Calculated properties

Ag2 Rb2 Se4 Ti1 (C222, No. 21) was studied in r2SCAN+D3(BJ)-ATM, where its effective mass of electrons equals 0.89 m_e.
Within SCAN+rVV10, Ca1 N1 Nb1 O2 (P4mm, No. 99) (remark: doubtful) is found to have an effective mass of electrons of 0.65 m_e.
Within HSE, Cu2 Ge1 S2 Se2 Sr1 (C2, No. 5) is found to have an effective mass of electrons of 0.41 m_e.
Hf1 Pt2 Se6 (R$\bar{3}$, No. 148) was studied in r2SCAN+D3(BJ), where its effective mass of electrons equals 0.68 m_e.
Within r²SCAN, Al1 Ga1 In6 N8 (P3m1, No. 156) is found to have an effective mass of electrons of 0.06 m_e.
Within r²SCAN, C5 Ge1 Si4 (Imm2, No. 44) (remark: doubtful) is found to have an effective mass of electrons of 0.29 m_e.
Ga3 In1 Se4 Te2 (Cm, No. 8) was studied in GGA-PBEsol, where its effective mass of electrons equals 0.10 m_e.
Br1 I1 P2 Sr4 (R$\bar{3}$m, No. 166) was studied in r²SCAN, where its effective mass of electrons equals 0.45 m_e.
Li2AgSO4F (P-42m) was studied in BLYP, where its effective mass of electrons equals 0.50 m_e.
Within GGA-PBEsol, Al3 Ga1 P6 Sc2 (P31m, No. 157) is found to have an effective mass of electrons of 1.20 m_e.
Within SCAN, La5LiS8 (I-4) is found to have an effective mass of electrons of 0.70 m_e.
Within GGA-PBEsol, As2 K3 Rb1 Zn1 (R3m, No. 160) is found to have an effective mass of electrons of 0.23 m_e.
Bi1 S2 Te1 (C2, No. 5) was studied in DFT-LDA (remark: doubtful: the gap is so narrow that the bands may be inverted), where its effective mass of electrons equals 0.36 m_e.
Within DFT-LDA, C4 Cs1 K1 Na2 (Pmm2, No. 25) is found to have an effective mass of electrons of 0.96 m_e.
Within GGA-PBEsol, Ag3 C6 Cs2 K1 (C2/m, No. 12) (remark: doubtful: it relaxed to a cell whose proportions differ from the given one's by over 8%) is found to have an effective mass of electrons of 0.49 m_e.
As4 S1 Se1 Te4 (P2/m, No. 10) was studied in r2SCAN+D3(BJ), where its effective mass of electrons equals 0.11 m_e.
Within GGA-PBEsol, Be1 Cd1 S3 Zn1 (Cm, No. 8) is found to have an effective mass of electrons of 0.21 m_e.
Within v2-sregTM, Ge3 O6 Sn1 (R$\bar{3}$, No. 148) is found to have an effective mass of electrons of 0.68 m_e.
Cd1 Cu2 S2 Se2 Zr1 (Fmm2, No. 42) was studied in HSE (remark: doubtful), where its effective mass of electrons equals 0.78 m_e.
GaBrI2 (Cm) was studied in BEEF-vdW (remark: doubtful), where its effective mass of electrons equals 0.51 m_e.
TaInF6 (Fm-3m) was studied in GGA-PBEsol, where its effective mass of electrons equals 3.28 m_e.
Cu2 P1 S8 Sb1 (C2, No. 5) was studied in rVV10 (remark: doubtful), where its effective mass of electrons equals 0.78 m_e.
Nb1 O4 Sc1 (C2/c, No. 15) was studied in GGA-PBEsol, where its effective mass of electrons equals 1.40 m_e.
Within GGA-PBEsol, Cs3 P1 S3 (R3m, No. 160) (remark: doubtful) is found to have an effective mass of electrons of 0.68 m_e.
Within r²SCAN, MgZnCd2TeSe3 (Cm) is found to have an effective mass of electrons of 0.13 m_e.
Al1 Cu1 Hg2 S4 (I$\bar{4}$2m, No. 121) was studied in r²SCAN, where its effective mass of electrons equals 0.11 m_e.
Within MN15-L, BAlPSb (R3m) is found to have an effective mass of electrons of 0.32 m_e.
Br8 Cs1 Rb3 (Cm, No. 8) was studied in GGA-PBEsol (remark: doubtful), where its effective mass of electrons equals 0.64 m_e.
Within mBJ, NaSrZnBi (F-43m) is found to have an effective mass of electrons of 0.23 m_e.
As3 Ge1 Sb1 Si1 Zn2 (P1, No. 1) was studied in HSE, where its effective mass of electrons equals 0.16 m_e.
K2RhO2F (P-3m1) was studied in GGA-PBEsol (remark: doubtful), where its effective mass of electrons equals 4.41 m_e.
LaYO4 (Cm) was studied in OFR2, where its effective mass of electrons equals 1.32 m_e.